## In₂Ga₆AsSe₇ (P1, No. 1), two solute atoms near each other
SCAN+rVV10 results
remark: doubtful: it includes the strain energy of another functional's geometry
E_int of the pair (< 0 for attraction): -0.564 eV

## Cr₂MnPd₉ (P4/mmm, No. 123), Cu dopant on a Pd site (Cu_Pd) (site 3 of 4), 1 out of 36
r²SCAN results
a-axis lattice constant: 3.896 Å
c-axis lattice parameter: 11.63 Å
average distance from the dopant site to its 12 nearest neighbors: 2.712 Å
ΔV/V (per-atom volumes): -0.495 %

## YbAuIn2 (Cmcm), (001) surface, 7.5 Å film
GGA-PBEsol results
average distance from each atom to its closest neighbor: 2.905 Å
separation of the film's two opposite outermost atomic planes: 6.480 Å
minimum interatomic distance: 2.827 Å

## Ba₂Sc₂CuAgSe₆ (Pm, No. 6)
HSE results
mean bond length at the Cu site for 6-fold coordination: 2.675 Å
mean bond length at the Ag site for 6-fold coordination: 2.708 Å

## Fe₄Zn₃(101) slab (I4/mmm, No. 139), 8.6 Å thick
N12 results
calculated electronic band gap: 0.00 eV

## SrYCuSe3 (P21/m)
r²SCAN results
mean atomic volume: 25.5 Å³/atom

## Ir2Ni3Cu3Al8 (P4mm), Li substituting for Cu (next to 8 Al, 1 Cu and 5 Ir), 1 in 6
r²SCAN+SOC results
remark: doubtful: it includes the strain energy of another functional's geometry
substitution energy: -0.41 eV

## BaSrMgAs₂(100) slab (Cmc2₁, No. 36), 6.8 Å thick
GGA-PBEsol results
calculated minimum direct band gap: 0.240 eV

## TiIrPt (P6₃/mmc, No. 194)
GGA-PBEsol results
formation energy from the elements: -0.77 eV per atom

## CsAuH3 (I4/mmm)
HSE results
calculated largest gap near EF: 3.743 eV
calculated occupied-unoccupied gap: 3.743 eV

## CoGaGe(100) slab (P4/nmm, No. 129), 3.9 Å thick
PBEsol+DMFT results
largest screened d-shell local moment in the paramagnetic phase: 0.376 μB
maximum equal-time d-shell moment: 1.410 μB
QP mass enhancement: 1.460

## InGa₄P₅ (I4̄m2, No. 119)
r²SCAN results
CBM effective mass: 0.26 m_e

## Ta₂VO₆(010) slab (C2/m, No. 12), 3.7 Å thick
PBEsol+DMFT results
largest screened d-shell local moment in the paramagnetic phase: 2.929 μB
maximum equal-time d-shell moment: 3.000 μB

## TaVO₅ (Pnma, No. 62), Ge dopant on an O site (Ge_O) (site 3 of 4), 1 out of 20
r²SCAN results
calculated occupied-unoccupied gap: 0.312 eV

## Y2Pt4NiGa3 (C222), Cd substituting for Ga (8-fold site), 1 in 9
HISS results
average DOS within approximately ±0.4 eV of the Fermi level: 0.347 states/eV per atom

## Ni₃Cu₇ (C2/m, No. 12)
HSE results
average DOS within approximately ±0.2 eV of the Fermi level: 0.280 states/eV per atom

## Ca₄GaSb (P4/mmm, No. 123)
LDA results
average DOS within approximately ±0.4 eV of the Fermi level: 0.500 states/eV per atom

## BaAuGa (P213), (001) surface, 13.8 Å film
GGA-PBEsol results
vacuum work function: 2.92 eV

## Ti₂MoGe₂Si₄, (001) slab, ca. 13 Å thick, in the ordered crystal's own setting
r²SCAN results
vacuum work function: 3.71 eV

## MgCdS₂(010) slab (Pmc2₁, No. 26), 21.1 Å thick
BEEF-vdW results
remark: doubtful: it includes the strain energy of another functional's geometry
surface formation energy: 0.44 J/m²

## MgCd₂STe₂ (Cm, No. 8), Sb dopant on a Te site (Sb_Te) (next to 2 Cd and 2 Mg), 1 out of 12
HSE results
calculated largest gap near EF: 1.372 eV
calculated occupied-unoccupied gap: 0.000 eV

## calcium metagermanate perovskite (Pnma, No. 62), Br dopant on an O site (Br_O) (5-fold site), 1 out of 24
r²SCAN results
a-axis lattice constant: 5.457 Å
b lattice parameter: 7.488 Å
c-axis lattice parameter: 5.415 Å
average distance from the dopant site to its 2 nearest neighbors: 2.346 Å
ΔV/V (per-atom volumes): 6.719 %

## Al₆C₃N₂ (R3̄m, No. 166), Se dopant on a N site (Se_N), 1 out of 8
r²SCAN+D4 results
remark: doubtful
total spin magnetic moment of the cell: 0.125 μB
maximum local spin moment: 0.004 μB

## Ga₅As₂Sb₃ (Cm, No. 8)
r²SCAN results
a-axis lattice constant: 13.93 Å
b lattice parameter: 4.214 Å
c-axis lattice parameter: 10.31 Å
D_calc: 5.447 g/cm³
average distance from each atom to its closest neighbor: 2.538 Å
β (conventional cell): 119.5 deg

## RuN₂ (ruthenium dinitride) (Pnnm, No. 58), Mo dopant on a Ru site (Mo_Ru), 1 out of 8
r²SCAN+SOC results
average DOS within approximately ±0.4 eV of the Fermi level: 0.359 states/eV per atom

## Cs2Cd2Br5Cl (I4/mmm)
LDA results
CBM effective mass: 0.14 m_e

## Ba₂ThCu₂Se₅ (C2/m, No. 12)
r²SCAN results
calculated largest gap near EF: 0.962 eV
calculated occupied-unoccupied gap: 0.962 eV

## Ti₃VO₆ (Pm, No. 6)
r²SCAN results
remark: doubtful: it relaxed to a cell whose proportions differ from the given one's by over 8%
average DOS within approximately ±0.4 eV of the Fermi level: 0.347 states/eV per atom
spin polarization around the Fermi energy: -17.41 %
maximum local spin moment: 1.890 μB

## ZrV₃C₄(112̄0) slab (R3̄m, No. 166), 7.5 Å thick
PET-MAD-S 1.6 (machine-learned potential) results
surface formation energy: 3.20 J/m²

## Y₇RuI₁₂ (R3̄, No. 148), Br dopant on an I site (Br_I) (site 1 of 2), 1 out of 24
GGA-PBEsol results
remark: doubtful: two programs disagree under PBEsol
total spin magnetic moment of the cell: 1.587 μB

## Ga₇P₃As₄ (Imm2, No. 44), neutral P-on-As antisite defect (P_As) (site 1 of 4), 28-atom supercell
DD-r²SCANH results
calculated largest gap near EF: 1.966 eV
calculated occupied-unoccupied gap: 1.966 eV

## Co₂NiB (I4̄, No. 82)
GGA-PBEsol results
average DOS within approximately ±0.4 eV of the Fermi level: 1.022 states/eV per atom
spin polarization around the Fermi energy: -49.69 %
maximum local spin moment: 1.411 μB